First-principles data

Pd2CeGeSi (space group I4mm) was studied in DFT (r2SCAN), where its states at the Fermi level equals 0.60 per eV per atom.
SnGe7 (space group P-43m) was studied in DFT (r2SCAN), where its absorption of a small sphere in water (400 to 700 nm) equals 7.1 μm²/μm³ and its absorption of a small sphere in water (700 to 1350 nm) equals 1.8 μm²/μm³.
Within DFT (r2SCAN), GaPt3La3 (space group C2/m) is found to have a mean Bader charge (La) of 1.50 e, a mean Bader charge (Pt) of -1.54 e and a mean Bader charge (Ga) of 0.14 e.
Ru5Nb4Mg (space group P4/mmm) was studied in DFT (r2SCAN), where its reflectance (450 nm) equals 61 %, its reflectance (550 nm) equals 59 %, its reflectance (633 nm) equals 54 % and its reflectance (650 nm) equals 53 %.
Within r2SCAN+rVV10, HfAg2Na2Te4 (space group C2/m) is found to have a plasma frequency of 0.37 eV, a rms Fermi velocity of 2.26 ×10⁵ m/s, a resistivity times mean free path of 856 ×10⁻¹⁶ Ω m², a lowest plasma frequency of 0.17 eV, a highest plasma frequency of 0.57 eV and a resistivity times mean free path along best axis of 405 ×10⁻¹⁶ Ω m².
Within DFT (r2SCAN), La2Pd2GeBi (space group P-6m2) is found to have a resistivity times mean free path along worst axis of 63.7 ×10⁻¹⁶ Ω m².
CuPt2Rh (space group I4/mmm) was studied in hybrid DFT (HSE06), where its calculated band gap equals 0.00 eV.
ScCu5Au6 (space group Cmmm) was studied in DFT (r2SCAN), where its plasma frequency equals 5.67 eV, its rms Fermi velocity equals 6.96 ×10⁵ m/s, its resistivity times mean free path equals 11.4 ×10⁻¹⁶ Ω m², its lowest plasma frequency equals 5.29 eV, its highest plasma frequency equals 5.87 eV and its resistivity times mean free path along best axis equals 10.9 ×10⁻¹⁶ Ω m².
Within DFT (r2SCAN), Ni2RhGe (space group P21) is found to have an electrons per atom (filled shells, Ni 3d) of 8.9, a band centre from the Fermi level (filled shells, Ni 3d) of -1.89 eV, an electrons per atom (filled shells, Rh 4d) of 8.4, a band centre from the Fermi level (filled shells, Rh 4d) of -3.06 eV, an electrons per atom (filled shells, Ge 4s) of 1.4 and a band centre from the Fermi level (filled shells, Ge 4s) of -10.04 eV.
AlAuAg2 (space group P4/nmm) was studied in DFT (r2SCAN), where its states at the Fermi level equals 0.25 per eV per atom.
Within DFT (r2SCAN), TeO2 (space group P-1) is found to have a nearest neighbours (Te–O) of 1.89 Å.
CrAlPdO6 (space group P42nm) was studied in hybrid DFT (HSE06), where its calculated band gap equals 0.90 eV.